DFT results

- Mn2AsP2 (P6_3/mmc, No. 194), +2.25% biaxial strain parallel to (11-20): rev-vdW-DF2 strain perpendicular to the (11-20) plane -1.487 %
- SnGe (P-6m2), +2% biaxial strain in the (11-20) plane: PBEsol strain perpendicular to the (11-20) plane -1.098 %
- MoB2 (P6_3/mmc, No. 194), +4.5% biaxial strain parallel to (11-20): PBEsol strain perpendicular to the (11-20) plane -2.140 %
- CaMnN2 (P6_3/mmc, No. 194), +1.5% biaxial strain parallel to (11-20): PBE strain perpendicular to the (11-20) plane -0.777 %
- wurtzite CdSe (P6_3mc, No. 186), +1.6% biaxial strain parallel to (11-20): PBEsol strain perpendicular to the (11-20) plane -1.734 %
- CaCu5-type LaNi5, +1.5% biaxial strain parallel to (11-20): PBEsol strain perpendicular to the (11-20) plane -1.423 %
- Ag5HgSbO6 (P-31c, No. 163), -1.2% biaxial strain parallel to (11-20): PBE strain perpendicular to the (11-20) plane 1.590 %
- Y2MnCoO6 (P-6m2, No. 187), +2% biaxial strain parallel to (11-20): PBEsol (remark: not the ground state) strain perpendicular to the (11-20) plane -2.066 %
- HfSiC2 (P3m1), -1% biaxial strain in the (11-20) plane: PBE strain perpendicular to the (11-20) plane 0.729 %
- Zn3S2Se (P3m1, No. 156), +2.4% biaxial strain parallel to (11-20): PBE strain perpendicular to the (11-20) plane -1.554 %
- TiCoSi (P-62m), -1.2% biaxial strain in the (11-20) plane: PBE strain perpendicular to the (11-20) plane 0.985 %
- magnesite (MgCO3), +1.5% biaxial strain parallel to (11-20): PBE strain perpendicular to the (11-20) plane -0.752 %
- AlGaN2 (P3m1), -1% biaxial strain in the (11-20) plane: r²SCAN strain perpendicular to the (11-20) plane 0.645 %
- hcp Os, +3% biaxial strain parallel to (11-20): PBE strain perpendicular to the (11-20) plane -1.500 %
- Ga5AlSb6 (P3m1, No. 156), +0.75% biaxial strain parallel to (11-20): r²SCAN strain perpendicular to the (11-20) plane -0.385 %
- AgAl4 (P-6m2), -1% biaxial strain in the (11-20) plane: PBEsol strain perpendicular to the (11-20) plane 0.969 %